Simulation summary

With LDA, we obtain for MgBe₂P₂ [P-3m1] a calculated largest energy gap near the Fermi level of 0.493 eV and a calculated gap between the highest occupied and lowest unoccupied levels of 0.493 eV.
With r2SCAN+D3(BJ)-ATM, we obtain for substitutional Ge on the Bi site in Cs₄Au₂AsBi [Amm2] (substitution level 1/4) a net μ_spin per cell of 1 μB and a largest atomic spin magnetic moment of 0.224 μB.
With r2SCAN, we obtain for a (1 1 0)-oriented surface of Ta₄Mn [I4/m] (10.2 Å slab) a work function φ of 4.16 eV.
With r2SCAN, we obtain for substitutional vanadium on the Ti site in dimagnesium titanate [Pbam] (substitution level 1/4) a length of lattice vector a of 5.090 angstrom, a lattice constant b of 9.476 angstrom, a unit-cell parameter c of 2.940 angstrom, a mean dopant–neighbour distance over the 6 closest atoms of 1.947 angstrom and a ΔV_atom/V_atom of -0.609 %.
With HSE06, we obtain for Ba₂IrO₆ [P6₃mc] a density of electronic states g(E) within roughly 0.4 eV on either side of the Fermi level of 0.505 states/eV per atom.
With PBEsol, we obtain for the (11-20) surface of GaB2P2Sb [P3m1] (7.2 Å film) an ionization potential (IP) of 4.90 eV.
Calculations on LiBaGaP2 [C2/m] with PBEsol yield a calculated band gap of 0.44 eV.
With MS1, we obtain for MgTeO₄ [F-43m] a median ħω of optical transitions of 8.981 eV.
Calculations on As substituting for Fe in L10 NiFe [P4/mmm] (1 in 16) with r2SCAN yield a length of lattice vector a of 2.526 angstrom, a unit-cell parameter c of 3.529 angstrom, a mean dopant–neighbour distance over the 12 closest atoms of 2.531 angstrom and a ΔV_atom/V_atom of 0.823 %.
Calculations on Sc₄AlSeS₂ [P2/m] with HISS yield an atomic volume of 19.3 Å^3/atom.
With PBEsol, we obtain for a (1 0 0)-oriented surface of KTlS [P2₁/m] (11.1 Å slab) an ionization potential (IP) of 3.40 eV.
With r2SCAN, we obtain for a (1 0 0)-oriented surface of MoSn₅ [I4/mcm] (10.7 Å slab) an average nearest-neighbor distance ⟨dNN⟩ of 2.848 angstrom, a z_max − z_min of the slab's atomic positions of 9.489 angstrom and a shortest nearest-neighbor distance of 2.763 angstrom.
Calculations on La₂Cu₂AsP [C2/m] with PET-OMat-S (machine-learned potential) yield an atomic volume of 20.8 Å^3/atom.
With HSE06, we obtain for a neutral missing Pb atom in PbRu₂ZrO₆ [R3] (calculated in a cell of 40 atoms) a density of electronic states g(E) within roughly 0.4 eV on either side of the Fermi level of 0.127 states/eV per atom, a spin polarization near the Fermi level of -95.32 %, a net μ_spin per cell of 10 μB and a largest atomic spin magnetic moment of 1.250 μB.
Calculations on neutral Pd on the Pt site (site 2 of 4) in Pt₉Pd₂Au [P4/mmm] (24-atom supercell, elemental reference states) with PET-OMAD-S (machine-learned potential) yield a formation energy of -0.04 eV.
With r2SCAN+SOC, we obtain for a (0 0 1)-oriented surface of Nb₆Mo₅Al [Immm] (13.6 Å slab) a work function φ of 4.75 eV.